[r²SCAN] GaAl3P4 in P-43m, point defect Zn_Al, an ordered alloy (remark: this charge state isn't settled): d_min(Zn–P), q = 0 = 2.33 Å, off-center displacement of Zn (charge state 0) = 0.14 Å